DFT results

When tetragonal ScNi₂Zn in P4/mmm is calculated with PET-OMat-S (machine-learned potential), the bulk modulus B is 122 GPa.

We ran MS2 on orthorhombic aluminum titanate in Pnnm (pressurized to 10 GPa) and found that its average electron effective mass is 2.05 m_0.